Simulation summary

1. ScInGa2O6 (Cm, no. 8), N_O defect (next to 3 Ga), 1 in every 18 substituted: hybrid DFT (HSE06) calculated widest DOS gap near the Fermi level EF 3.275 eV, calculated HOMO-LUMO gap 3.275 eV, net spin magnetization integrated over the cell 1 μ_B, largest local magnetic moment (spin contribution) 0.736 μ_B
2. Ga8P7As (Fmm2, no. 42): TASK calculated widest DOS gap near the Fermi level EF 2.334 eV, calculated HOMO-LUMO gap 2.334 eV
3. rhombohedral In₂Al₃N₅ (R3m, No. 160), Er dopant on an In site (site 2 of 2), substituted fraction x = 1/6: hybrid DFT (HSE06) (remark: doubtful) calculated widest DOS gap near the Fermi level EF 2.256 eV, calculated HOMO-LUMO gap 2.256 eV
4. Cu2ZrS3, neutral V_S defect (next to 2 Cu and 2 Zr) in a sheet, supercell of 36 atoms: DFT (r2SCAN) calculated widest DOS gap near the Fermi level EF 0.793 eV, calculated HOMO-LUMO gap 0.793 eV
5. Na2Pd3O4 (Immm, no. 71), neutral V_O defect, supercell of 36 atoms: DD-RSH-CAM calculated widest DOS gap near the Fermi level EF 2.176 eV, calculated HOMO-LUMO gap 2.176 eV
6. BiAlO3 (P4mm), Ti substituting for Al, 1 in 8: GAM (remark: doubtful: the moment doesn't fit the electron count, so bands are partly filled on this k-mesh) calculated widest DOS gap near the Fermi level EF 2.074 eV, calculated HOMO-LUMO gap 0.000 eV
7. MgCuVO4 (Cmcm, no. 63), Nb_V defect, 1 in every 6 substituted: DFT (LDA) calculated widest DOS gap near the Fermi level EF 1.387 eV, calculated HOMO-LUMO gap 1.387 eV
8. MnGa2O4 (I-4): HISS calculated widest DOS gap near the Fermi level EF 3.701 eV, calculated HOMO-LUMO gap 3.701 eV, largest local magnetic moment (spin contribution) 4.332 μ_B; vs experiment: MnGa2O4 (spinel, Fd-3m): ordered moment = 3.6 μB (for Mn, Mn2+ on tetrahedral A sites, neutron diffraction)
9. CdZnSiO4 (Cm, no. 8): BLYP+D3 calculated widest DOS gap near the Fermi level EF 1.505 eV, calculated HOMO-LUMO gap 1.505 eV
10. Ba4SrAu2O8 (I4/mmm, no. 139), neutral Ba_i defect, supercell of 30 atoms: DFT (LDA) calculated widest DOS gap near the Fermi level EF 1.065 eV, calculated HOMO-LUMO gap 0.030 eV
11. SrMg2WN4 (Pmn2_1, no. 31), neutral V_Mg defect, supercell of 32 atoms: r²SCAN0 calculated widest DOS gap near the Fermi level EF 2.768 eV, calculated HOMO-LUMO gap 1.463 eV, net spin magnetization integrated over the cell 2 μ_B, largest local magnetic moment (spin contribution) 0.543 μ_B
12. Bi2O2Se (I4/mmm): DFT (PBEsol) calculated widest DOS gap near the Fermi level EF 0.443 eV, calculated HOMO-LUMO gap 0.443 eV